Simulation summary

titanium vanadium indium germanide (TiV<sub>3</sub>In<sub>2</sub>Ge<sub>2</sub>) [P3m1, trigonal]; AM05 (remark: doubtful: it includes the strain energy of another functional's geometry); E<sub>form</sub> 0.1 eV/atom
Ba2IrAu [R3m]; DFT-LDA (remark: doubtful: it includes the strain energy of another functional's geometry); E<sub>form</sub> -0.3 eV/atom
Ti2PtAl3 [Cmmm]; r2SCAN meta-GGA; E<sub>form</sub> -0.7 eV/atom
strontium magnesium oxide (Sr<sub>3</sub>MgO) [Pm-3m, cubic]; r2SCAN+rVV10; E<sub>form</sub> -1.2 eV/atom
Y-Ag-Al compound Y<sub>2</sub>Ag<sub>2</sub>Al<sub>3</sub> [C2/m, monoclinic]; DFT (PBEsol); E<sub>form</sub> -0.4 eV/atom
Ti2Te [Cmcm]; HSE06 hybrid DFT (remark: doubtful: it includes the strain energy of another functional's geometry); E<sub>form</sub> -0.5 eV/atom
vanadium diboride (VB<sub>2</sub>) [R-3m, rhombohedral]; SCAN (remark: doubtful: it includes the strain energy of another functional's geometry); E<sub>form</sub> -0.6 eV/atom [lab value: VB2 (P6/mmm): formation enthalpy -48.7 kcal/mol, or -0.704 eV/atom (298 K)]
Ni-Sn compound Ni<sub>8</sub>Sn<sub>3</sub> [C2/m, monoclinic]; SevenNet-0 (machine-learned potential); E<sub>form</sub> -0.2 eV/atom
Cr-Ag compound CrAg<sub>5</sub> [C2/m, monoclinic]; optB88-vdW; E<sub>form</sub> 0.2 eV/atom
ordered Mg<sub>0.2</sub>Zn<sub>0.8</sub>S<sub>0.6</sub>Te<sub>0.4</sub> [R3m, rhombohedral]; r2SCAN meta-GGA; E<sub>form</sub> -0.8 eV/atom
Mo-Ir-Co compound MoIrCo<sub>6</sub> [P4/mmm, tetragonal]; OFR2; E<sub>form</sub> 0.1 eV/atom
Cu-Sn-Pb compound Cu<sub>2</sub>Sn<sub>3</sub>Pb [Pn-3m, cubic]; SCAN+rVV10 (remark: doubtful: it includes the strain energy of another functional's geometry); E<sub>form</sub> 0.1 eV/atom
hafnium palladium nickel silicide (Hf<sub>2</sub>PdNiSi<sub>4</sub>) [Pm, monoclinic]; DFT (PBEsol); E<sub>form</sub> -0.5 eV/atom
Ca-Rh-Zn compound Ca<sub>2</sub>Rh<sub>3</sub>Zn [R-3m, rhombohedral]; SOGGA; E<sub>form</sub> -0.4 eV/atom
ordered CdS<sub>0.5</sub>Se<sub>0.5</sub> [P4/mmm, tetragonal]; r2SCAN meta-GGA; E<sub>form</sub> -0.7 eV/atom
niobium titanium oxide (NbTi<sub>2</sub>O<sub>6</sub>) [P312, trigonal]; r2SCAN meta-GGA; E<sub>form</sub> -3.1 eV/atom
TiPdPt6 [C2/m]; DFT-LDA (remark: doubtful: it includes the strain energy of another functional's geometry); E<sub>form</sub> -0.5 eV/atom
Sc4AuAg2In [R-3m]; DFT (PBEsol); E<sub>form</sub> -0.5 eV/atom
TaAu3 [Pm-3m]; PET-OMat-S (machine-learned potential); E<sub>form</sub> 0.3 eV/atom
Au<sub>2</sub>Ca<sub>2</sub>STeF<sub>2</sub> [P4mm, tetragonal]; DFT-LDA; E<sub>form</sub> -2.0 eV/atom
calcium platinum oxide (CaPtO<sub>3</sub>) [P6<sub>3</sub>/mmc, hexagonal]; r2SCAN meta-GGA; E<sub>form</sub> -1.5 eV/atom
rosiaite-type strontium metaantimonate; MACE-MPA-0 (machine-learned potential); E<sub>form</sub> -2.1 eV/atom
ordered Ga<sub>0.75</sub>Al<sub>0.25</sub>As<sub>0.75</sub>Sb<sub>0.25</sub> [R3m, rhombohedral]; HSE06 hybrid DFT; E<sub>form</sub> -0.4 eV/atom
Ba2HfBiO6 [C2/m]; mBEEF (remark: doubtful: it includes the strain energy of another functional's geometry); E<sub>form</sub> -2.8 eV/atom